[GGA-PBEsol] S (space group Pm3̄m), (001) face, 10.2 Å thick film (remark: doubtful: the cells may differ in a second way, such as a distortion that only some of them made, so their differences needn't come from the stated change): mean nearest-neighbour distance = 2.394 angstrom, extent of the slab's atomic coordinates along the surface normal = 7.552 angstrom, shortest interatomic distance = 2.250 angstrom
[GGA-PBE] AlHfTa₂C₂ (space group P6̄m2), Sn atom occupying an Al lattice site (Sn(Al)) (next to 6 Al and 6 Ta), 1/6 substitution: N(E) within ~0.4 eV of EF = 0.373 states/eV per atom
[HSE06@PBE] LaSH (space group P4/nmm), (100) face, 8.1 Å thick film: computed band gap = 2.24 eV
[MACE-MPA-0 (machine-learned potential)] Al₃NP₂ (space group C222), O atom occupying a N lattice site (O(N)), 1/4 substitution: energy of substitution = -1.54 eV